DFT results

compound & space group & case & functional & remark & result \\
\hline
Cu$_{4}$Ag$_{3}$Rh & Pmm2 & - & DFT (PBEsol) & - & D(E) averaged from about 0.2 eV below to about 0.2 eV above E$_{F}$ 0.481 states/eV per atom \\
AuAgK$_{2}$Te$_{2}$ & P-6m2 & - & r2SCAN+D3(BJ)-ATM & - & D(E) averaged from about 0.2 eV below to about 0.2 eV above E$_{F}$ 0.027 states/eV per atom \\
Pt3Pd7 & Amm2 & - & r2SCAN meta-GGA & - & D(E) averaged from about 0.2 eV below to about 0.2 eV above E$_{F}$ 1.839 states/eV per atom \\
WTaTe4 & Cmm2 & on the lattice of WTiTe4 & r2SCAN+rVV10 & - & D(E) averaged from about 0.2 eV below to about 0.2 eV above E$_{F}$ 0.495 states/eV per atom \\
Ag$_{2}$Li & Fd-3m & - & OFR2 & - & D(E) averaged from about 0.2 eV below to about 0.2 eV above E$_{F}$ 0.315 states/eV per atom \\
PbP & P-3m1 & - & PBEsol+D3(BJ) & - & D(E) averaged from about 0.2 eV below to about 0.2 eV above E$_{F}$ 0.505 states/eV per atom; average v$_{F}$ 8.627 10⁵ m/s \\
Sn$_{3}$S$_{3}$Se$_{2}$Te & P3m1 & +1.6% isotropic strain within the (0001) plane & DFT-LDA & doubtful: the average over energy may be far from the value at the Fermi level itself, and can even change the other way & D(E) averaged from about 0.2 eV below to about 0.2 eV above E$_{F}$ 0.149 states/eV per atom \\
BaIrF6 & R-3m & - & r2SCAN-L & - & D(E) averaged from about 0.2 eV below to about 0.2 eV above E$_{F}$ 0.764 states/eV per atom; spin polarization near the Fermi level -99.01 %; maximum local spin moment 0.671 μ_B \\
Cu$_{3}$Ir & C2/m & keeping the IrNi$_{3}$ lattice & r2SCAN meta-GGA & - & D(E) averaged from about 0.2 eV below to about 0.2 eV above E$_{F}$ 0.607 states/eV per atom; average v$_{F}$ 4.289 10⁵ m/s \\
BiFeCu & P4/nmm & +1.6% uniaxial deformation along [001] & DFT (PBEsol) & - & D(E) averaged from about 0.2 eV below to about 0.2 eV above E$_{F}$ 0.404 states/eV per atom; spin polarization near the Fermi level -7.80 %; maximum local spin moment 2.485 μ_B; orbital magnetic moment of the most magnetic element 0.116 μ_B; E$_{strain}$ 0.890 meV atom⁻¹; σ (uniaxial, tension positive) 1.151 GPa \\
CuNi$_{2}$Ru$_{3}$ & P4mm & keeping the Co$_{3}$Ni$_{2}$Cu lattice & DFT (PBEsol) & - & D(E) averaged from about 0.2 eV below to about 0.2 eV above E$_{F}$ 1.017 states/eV per atom \\
Ni$_{3}$V & P6$_{3}$/mmc & keeping the NbNi$_{3}$ lattice & LAK & - & D(E) averaged from about 0.2 eV below to about 0.2 eV above E$_{F}$ 0.845 states/eV per atom \\